DFT results

At the HSE06 hybrid DFT level, the intermetallic Ta₂NbW₅(100) surface in I4/mmm (9.0 Å thin film) (remark: doubtful: it includes the strain energy of another functional's geometry) shows a specific surface energy of 3.33 J/m^2.
According to r2SCAN meta-GGA, a neutral vacant Zr site in intermetallic Zr₂Zn₃ in P4/mbm (cell size N_atoms = 30) has an avg. 1NN radial relaxation around the defect (+ outward, − inward) of -0.043 Å and a maximum host-atom displacement of 0.384 Å.
According to r2SCAN+SOC, Bi replacing Sn in intermetallic Ti₅Sn₃ in P6₃/mcm (1 of 12 replaced) has a density of states within about 0.4 eV of the Fermi energy of 0.858 states/eV per atom.
According to GGA-PBEsol, the (110) surface of La2AsSb in P4/mmm (12.6 Å film) has a calculated band gap of 0.00 eV.
According to r2SCAN meta-GGA, intermetallic MnRhCoGa in F4̄3m has a bulk elastic modulus of 170 GPa.
At the r2SCAN meta-GGA level, the (112̄0) facet of Hf₆SnC (hafnium tin carbide) in R3̄ (8.5 Å thin film) shows a specific surface energy of 2.04 J/m^2.
At the DFT-LDA level, Ge replacing Si in CoAl₆Si₂ (cobalt aluminum silicide) in P31m (1 of 12 replaced) (remark: doubtful: it includes the strain energy of another functional's geometry) shows a ΔE_sub of -0.03 eV.
According to PET-OMat-S (machine-learned potential), a neutral Ni-on-Si antisite in Y₂NiSi₃ (yttrium nickel silicide) in P6/mmm (24-atom simulation cell, with respect to the elemental phases) has an E_f of 0.78 eV.
According to r2SCAN meta-GGA, CsKAs₃ (cesium potassium arsenide) in Fmmm has an average volume per atom of 36.4 Å3/atom.
At the GGA-PBEsol level, Zr substituting for Nb (6-fold site) in Ba2Nb2O7 in Cmc21 (1 in 8) (remark: doubtful: it relaxed to a cell whose proportions differ from the given one's by over 8%) shows a calculated widest DOS gap near the Fermi level E_F of 2.491 eV and a calculated occupied-unoccupied gap of 0.000 eV.
At the GGA-PBEsol level, Ti₃VC₂P₂ in P3m1 shows a bulk elastic modulus of 210 GPa.
At the GGA-PBEsol level, intermetallic TiZnGa in P6₃/mmc shows a bulk elastic modulus of 125 GPa.
According to r2SCAN meta-GGA, a neutral vacant Si site (next to 3 Ge, 2 Mo, 2 Si and 3 W) in W₂MoGe₃Si₃ in Cm (cell size N_atoms = 27) has an avg. 1NN radial relaxation around the defect (+ outward, − inward) of -0.020 Å and a maximum host-atom displacement of 0.154 Å.
At the r2SCAN+D3(BJ) level, Cd replacing Ga (site 2 of 3) in ordered In₀.₆₂₅Ga₀.₃₇₅P₀.₆₂₅Sb₀.₃₇₅ in P1 (1 of 6 replaced) (remark: doubtful) shows a ΔE_sub of 1.02 eV.
At the B1WC level, Te replacing I in CaI₂ (calcium diiodide) in R3̄m (1 of 24 replaced) (remark: doubtful: differences from other cells or methods may come from unequal k-meshes, smearings or other settings) shows a maximum site-projected spin moment of 0.522 Bohr magnetons.
According to r2SCAN meta-GGA, a neutral As-on-Sb antisite (site 1 of 5) in In2Al4AsSb5 in P1 (24-atom cell, from the pure elements) has an E_f of -0.43 eV.